First-principles data

compound & system & theory & remark & energy above the polar orthorhombic phase (Pca2_1) [meV per formula unit] \\
\hline
yttrium and silicon co-doped monoclinic ZrO$_{2}$ (P21/c) on 12.5% and 6.25% of cation sites respectively, with 3.12% of O sites vacant for charge compensation & stress-free, one quasi-random Zr26Y4Si2O62 cell & DFT-PBEsol & not checked against measurements; the monoclinic phase is strongly distorted & -15.3 \\
m-phase ZrO$_{2}$ (P21/c) with a cerium content of 9.38% of all cations & stress-free, one quasi-random Zr29Ce3O64 cell & DFT-PBEsol & not checked against measurements & -33.0 \\
(Lu, Nb):ZrO$_{2}$, antipolar orthorhombic Pbca, Lu/(all cations) = 12.5%, Nb/(all cations) = 12.5% & stress-free, one quasi-random Zr24Lu4Nb4O64 cell & HSE06 on r2SCAN+rVV10 geometries & not checked against measurements & -4.5 \\
tetragonal polymorph of ZrO$_{2}$ (P42/nmc) with 12.5% of its cations replaced by Ge so that one cation plane normal to the polar phase's a axis is filled before the adjacent one is started & stress-free, Zr28Ge4O64 cell & DFT-r2SCAN & the same calculation in r2SCAN+rVV10 missed its lab check & 11.1 \\
La-Ta co-doped m-HfO$_{2}$ (P21/c), 3.12 cat% La and 3.12 cat% Ta & stress-free, one quasi-random Hf30LaTaO64 cell & r2SCAN+rVV10 & not checked against measurements & -34.4 \\
Al/F co-substituted tetragonal ZrO$_{2}$ of space group P42/nmc, with Al on 3.12% of cation sites and F on 1.56% of anion sites & stress-free, one quasi-random Zr31AlO63F cell & DFT-PBEsol & the same calculation in r2SCAN+rVV10 missed its lab check & 17.0 \\
tetragonal P42/nmc phase of ZrO$_{2}$ with Ge on 6.25% of the cation sublattice and charge-uncompensated vacancies on 3.12% of the O sublattice & stress-free, one quasi-random Zr30Ge2O62 cell & r2SCAN+rVV10 & this method missed its lab check & -16.0 \\
tetragonal (P42/nmc) Hf0.5Zr0.5O2 with Gd on 6.25% of the cation sites, Sc on 6.25% of the cation sites and compensating vacancies on 3.12% of the O sites & stress-free, one quasi-random Hf14Zr14Gd2Sc2O62 cell & DFT-r2SCAN & the same calculation in r2SCAN+rVV10 missed its lab check; the polar phase is strongly distorted & 0.0 \\